DFT results

Calculations on the reaction Si-Si + HF → Si-F + H-Si of one molecule with one Si-Si bond in a-SiO_x with x = 1.75 (simulation cell: Si40O70) (at one 2.37 Å bond picked for a low transition state, with the attacked Si bonded to 3 O and 1 Si, and the leaving Si to 3 O and 1 Si at angles of 107°, 110° and 112° to the bond, with the molecule beside it, before it reacts) with r2SCAN+rVV10 (remark: the glass is a bond-switching model) yield a distance from the attacked Si to the leaving Si of 2.36 Å, a distance from the attacked Si to the molecule's F of 2.86 Å, a distance from the molecule's F to the transferred H of 0.96 Å and a distance from the leaving Si to the transferred H of 3.80 Å.
Calculations on the reaction Si-Si + H2O → Si-OH + H-Si of one molecule with one Si-Si bond in a-Si:H with 10 at.% H (H12Si108 model) (at one 2.35 Å bond picked as typical, with the attacked Si bonded to 4 Si, and the leaving Si to 4 Si at angles of 98°, 100° and 102° to the bond, in the product) with r2SCAN+rVV10 (remark: a learned potential made the glass) yield a distance from the attacked Si to the leaving Si of 3.64 Å, a distance from the attacked Si to the molecule's O of 1.68 Å, a distance from the molecule's O to the transferred H of 4.06 Å and a distance from the leaving Si to the transferred H of 1.50 Å.